- orthorhombic Pb3SiGe4 (No. 25): r2SCAN+rVV10 (remark: doubtful: it includes the strain energy of another functional's geometry) energy of mixing ΔE_mix (reference states: Pb3Ge5 and Pb3Si5, both in space group Pmm2) 3.401 meV per atom